Computed values

Within DFT (PBEsol), monoclinic O8P2SrZr [C2/m] is found to have a Debye temperature from elastic constants of 452.2 K. Within PET-OMat-S (machine-learned potential), orthorhombic NiPdTi5V [Pmm2] ((100) in-plane biaxial strain of +1.5%) is found to have a strain energy Es of 4.657 meV per atom and a ⟨σ∥⟩ (tension positive) of 3.176 GPa.